ordered Cs0.25Rb0.25K0.5Cl (P2/m, No. 10) by r2SCAN (remark: doubtful) => directional harmonic mean hole mass ⟨1/mh*⟩⁻¹ 1.936 m_e